Simulation summary

compound	case	method	remark	result
O* + HI* → I* + OH* on Ru(0001)	-	harmonic transition-state theory on rev-vdW-DF2	this method missed its lab check on barriers	log10 of the forward rate constant in site⁻¹ s⁻¹ at 200 °C and unit coverages 12.2; log10 of the forward rate constant in site⁻¹ s⁻¹ at 300 °C and unit coverages 12.2; log10 of the forward rate constant in site⁻¹ s⁻¹ at 400 °C and unit coverages 12.2; log10 kb (s⁻¹ per site, unit coverages) at 300 °C -1.1
CHCO* fragmentation step giving CH* + CO* on an Mo(110) slab	-	harmonic transition-state theory on r2SCAN+rVV10//rev-vdW-DF2	the same calculation in rev-vdW-DF2 missed its lab check on barriers	log10 of the rate constant of the forward reaction in s⁻¹ at 200 °C 5.6; log10 of the rate constant of the forward reaction in s⁻¹ at 300 °C 7.0; log10 of the rate constant of the forward reaction in s⁻¹ at 400 °C 7.9; log10 kb (s⁻¹ per site, unit coverages) at 300 °C 2.7
the reaction Ir(hfac)* + O* → Ir(CF3C(O)CC(CF3)O)* + OH* on Ir(211)	hfac: hexafluoroacetylacetonate	harmonic transition-state theory on r2SCAN+rVV10//rev-vdW-DF2	the same calculation in rev-vdW-DF2 missed its lab check on barriers	log10 of the forward rate constant in site⁻¹ s⁻¹ at 200 °C and unit coverages -2.0; log10 of the forward rate constant in site⁻¹ s⁻¹ at 300 °C and unit coverages 0.7; log10 of the forward rate constant in site⁻¹ s⁻¹ at 400 °C and unit coverages 2.6; log10 kb (s⁻¹ per site, unit coverages) at 300 °C 1.6
the reaction CH3C(O)2CHC(CH3)O* → CH3C(CH)O* + CH3C(O)O* on Rh(111)	-	harmonic transition-state theory on RPBE//rev-vdW-DF2	-	log10 of the rate constant of the forward reaction in s⁻¹ at 200 °C 13.0; log10 of the rate constant of the forward reaction in s⁻¹ at 300 °C 13.1; log10 of the rate constant of the forward reaction in s⁻¹ at 400 °C 13.1; log10 kb (s⁻¹ per site, unit coverages) at 300 °C -5.5